Simulation summary

Ba2TaO4 [I4/mmm], (001) face, 6.6 Å thick
functional: HISS
density of states within about 0.2 eV of the Fermi level: 0.282 states/eV per atom

B19 WIr, (110) face, 5.9 Å thick
functional: r2SCAN+SOC
density of states within about 0.2 eV of the Fermi level: 0.829 states/eV per atom

ScGeSe3 [Cmc2_1], 2D slab, 2-layer slab
functional: DFT-LDA
density of states within about 0.2 eV of the Fermi level: 0.276 states/eV per atom

Sr4Mg3Zn2 [C2/m], (110) face, 17.0 Å thick
functional: HSE06 hybrid DFT
density of states within about 0.2 eV of the Fermi level: 0.718 states/eV per atom

CoAg2Cu3 [P-3m1]
functional: r2SCAN meta-GGA
density of states within about 0.2 eV of the Fermi level: 0.412 states/eV per atom
spin polarisation near the Fermi level: -34.77 %
largest spin moment on one atom: 2.030 μB

TaMoS4 [Pc], sheet, 2 layers
functional: TASK
density of states within about 0.2 eV of the Fermi level: 0.422 states/eV per atom

SrAg2GaSi [I4mm]
functional: r2SCAN meta-GGA
density of states within about 0.2 eV of the Fermi level: 0.354 states/eV per atom
shear modulus (Hill average): 33.52 GPa
Young's modulus (Hill average): 86.73 GPa
elastic constant C11: 126.8 GPa
elastic constant C12: 21.48 GPa
elastic constant C13: 55.83 GPa

Ti5CN4 [I4/mmm], (110) face, 6.3 Å thick
functional: HSE06 hybrid DFT
density of states within about 0.2 eV of the Fermi level: 0.254 states/eV per atom

TaSn2 [P6_422], (0001) face, 7.4 Å thick
functional: r2SCAN meta-GGA
density of states within about 0.2 eV of the Fermi level: 1.052 states/eV per atom

InVSe2 [P-6m2], (11-20) face, 6.6 Å thick
functional: DFT (PBEsol)
density of states within about 0.2 eV of the Fermi level: 0.534 states/eV per atom

K2VBr6 [C2/m]
functional: WC
density of states within about 0.2 eV of the Fermi level: 0.720 states/eV per atom
spin polarisation near the Fermi level: 100 %
largest spin moment on one atom: 1.044 μB

NbPd [C2/m], (100) face, 4.5 Å thick
functional: r2SCAN+SOC
remark: doubtful
density of states within about 0.2 eV of the Fermi level: 0.760 states/eV per atom